{"formula": "reaction Ru(Me-amd)* → Ru* + Me-amd* on Ru(10-11)", "case": "Me-amd: N,N'-dimethylacetamidinate", "xc": "harmonic transition-state theory on r2SCAN+rVV10//rev-vdW-DF2", "remark": "the same calculation in rev-vdW-DF2 missed its lab check on barriers", "log₁₀ of the forward rate constant kf (s⁻¹) at 200 °C": 8.1, "log₁₀ of the forward rate constant kf (s⁻¹) at 300 °C": 9.1, "log₁₀ of the forward rate constant kf (s⁻¹) at 400 °C": 9.8, "lg(k_rev/s⁻¹) at 300 °C, site-normalised, unit coverages": 6.2}
{"formula": "elementary step CH2C(O)CC(CH)O* + * → CH2C(O)CC(C)O* + H* on Mo(110)", "xc": "harmonic transition-state theory on RPBE//rev-vdW-DF2", "log₁₀ of the forward rate constant kf (s⁻¹) at 200 °C": 5.0, "log₁₀ of the forward rate constant kf (s⁻¹) at 300 °C": 6.3, "log₁₀ of the forward rate constant kf (s⁻¹) at 400 °C": 7.3, "lg(k_rev/s⁻¹) at 300 °C, site-normalised, unit coverages": 2.8}